First-principles data

Task: estimate the DFT-PBEsol result for Ga2AlAs3 (Pm).
Answer: E_f -0.36 eV/atom

Q: What does MACE-MPA-0 (machine-learned potential) give for BaSrZrTiO6 (F-43m)?
A: The Debye temperature from elastic constants is 514.8 K.

Q: What does rSCAN give for the (100) surface of AlGa2P3 (Cmc2_1) (slab thickness = 17.5 Å)?
A: The ionization potential (IP) is 5.77 eV.

Task: estimate the rVV10 result for the (11-20) surface of ordered Hg0.4Zn0.6S (R3m) (slab thickness = 7.8 Å) (remark: doubtful: it includes the strain energy of another functional's geometry).
Answer: surface energy per unit area 0.40 J/m²

Task: estimate the AM05 result for the (001) surface of FeTi2S4 (C2/m) (slab thickness = 15.2 Å) (remark: doubtful: it includes the strain energy of another functional's geometry).
Answer: surface energy per unit area 1.64 J/m²

Q: What does DFT (LDA) give for the (111) surface of fluorite-type CoSi2 (Fm-3m) (15.3 Å film)?
A: The work function Φ is 5.25 eV.
Experiment gives CoSi2 (Fm-3m) a work function of 4.4 eV (approximate mid-value of reported values).

Task: estimate the PBEsol+U result for an indium-on-zinc substitution (In_Zn) in ordered ZnSe0.25S0.75 (P-43m) (1/16 substitution).
Answer: total magnetic moment per cell 0.922 Bohr magnetons and largest on-site spin moment 0.217 Bohr magnetons

Task: estimate the DFT-PBE result for an arsenic-on-germanium substitution (As_Ge) in Zr2Ge2PCl (P4mm) (1/8 substitution).
Answer: lattice parameter a 3.706 Å, c-axis lattice parameter 8.080 Å, average distance from the dopant site to its 8 nearest neighbors 2.763 Å and volumetric strain based on volume per atom 0.310 %